r2SCAN with HSE06 band edges predicts that Mo on Ti's site in Pb2ZrTiO6 (R3m) (remark: a further charge may be stable) has a highest stable charge of 2 e and a lowest stable charge of -1 e.
HSE06 predicts that substitutional Si on the O site in ferroelectric orthorhombic HfO2 (at the 4a Wyckoff position with 3 Hf + 1 O neighbours, average distance 2.21 Å) (remark: a further charge may be stable) has a highest stable charge of 6 e and a lowest stable charge of -2 e.
r2SCAN with HSE06 band edges gives substitutional S on the O site in monoclinic ZrO2 (at the 4e position, surrounded by 3 zirconium and 1 oxygen atoms averaging 2.21 Å away) (remark: a further charge may be stable) a highest stable charge of 6 e.
r2SCAN with HSE06 band edges gives Si on Al's site in CuAu-ordered GaAlAs2 (P-4m2) (an ordered alloy) (remark: this method missed its lab check) a highest stable charge of 1 e and a lowest stable charge of 0.00 e.
r2SCAN with HSE06 band edges gives substitutional Rh on the In site in cubic In2O3 (substitutional site 8a, coordination number 6 with O ligands, mean bond length at the site 2.18 Å) (remark: the carriers may be the host's own; a charge may not be stable; a further charge may be stable) a highest stable charge of 3 e.
r2SCAN with HSE06 band edges gives Ti on Hf's site in HfZrO4 (Cmmm) (remark: a further charge may be stable; this method missed its lab check) a highest stable charge of 0.00 e.
r2SCAN with HSE06 band edges gives interstitial Si in cubic Sc2O3 (Ia-3) (remark: a lower state may be missing) a highest stable charge of 4 e and a lowest stable charge of -2 e.
DD-RSH-CAM predicts that substitutional Pb on the Ga site in corundum-type Ga2O3 (remark: a further charge may be stable; this method missed its lab check) has a highest stable charge of 1 e and a lowest stable charge of -1 e.
r2SCAN+rVV10 with HSE06 band edges gives a B interstitial defect in tungstenite (WS2) (P63/mmc) (remark: a lower state may be missing; a further charge may be stable) a highest stable charge of 1 e and a lowest stable charge of -1 e.
HSE06 gives substitutional S on the N site in wurtzite InN (P63mc) (remark: a further charge may be stable; this method missed its lab check) a highest stable charge of 1 e and a lowest stable charge of 0.00 e.
DD-RSH-CAM predicts that substitutional Fe on the In site in cubic InP (F-43m) (remark: this method missed its lab check) has a highest stable charge of 0.00 e and a lowest stable charge of -1 e.
DD-RSH-CAM gives a Cl interstitial defect in ordered GeSe0.75S0.25 (P-1) (chemically ordered alloy) (remark: a lower state may be missing; this method missed its lab check) a highest stable charge of 1 e and a lowest stable charge of -1 e.
HSE06 gives interstitial Mo in ferroelectric LiNbO3 (R3c) (remark: a lower state may be missing; a further charge may be stable; the guest may have taken a host atom's site; this method missed its lab check) a highest stable charge of 6 e.
HSE06 gives substitutional Y on the Hf site in HfSiO4 (I41/amd) (remark: a lower state may be missing; a further charge may be stable; not checked against measurements) a highest stable charge of 1 e and a lowest stable charge of -1 e.
DD-RSH-CAM predicts that substitutional Ge on the Y site in YAG (Y3Al5O12) (Ia-3d) (remark: a further charge may be stable; this method missed its lab check) has a highest stable charge of 1 e and a lowest stable charge of -1 e.
r2SCAN with HSE06 band edges gives interstitial Li in WO3 (P21/c) (remark: a lower state may be missing) a highest stable charge of 1 e and a lowest stable charge of 0.00 e.
HSE06 gives adjacent Se vacancies in the same plane of free-standing monolayer 1T-SnSe2 a highest stable charge of 2 e and a lowest stable charge of 0.00 e.
DD-RSH-CAM gives substitutional Fe on the Mg site in magnesium oxide MgO (Fm-3m) (remark: this method missed its lab check) a highest stable charge of 2 e and a lowest stable charge of -1 e.
r2SCAN+rVV10 with HSE06 band edges gives a Ti interstitial defect in romarchite (SnO) (remark: a lower state may be missing; a charge may not be stable; a further charge may be stable; this method missed its lab check) a highest stable charge of 2 e.
HSE06 gives substitutional F on the O site in α-TeO2 (P41212) (remark: this method missed its lab check) a highest stable charge of 1 e and a lowest stable charge of -1 e.
DD-RSH-CAM gives substitutional Br on the N site in beta-Si3N4 (Wyckoff 2c, CN = 3 (Si), d_avg = 1.73 Å) (remark: a further charge may be stable) a highest stable charge of 2 e and a lowest stable charge of 0.00 e.
DD-RSH-CAM gives a Mo interstitial defect in ordered Ge0.25Si0.75 (P-4m2) (chemically ordered alloy) (remark: a lower state may be missing; this method missed its lab check) a highest stable charge of 1 e and a lowest stable charge of 0.00 e.
r2SCAN with HSE06 band edges predicts that K on C's site in 3C-SiC (F-43m) has a highest stable charge of 4 e and a lowest stable charge of 0.00 e.
HSE06 gives a substitutional Au atom in diamond cubic Si (Fd-3m) a highest stable charge of 1 e and a lowest stable charge of -1 e.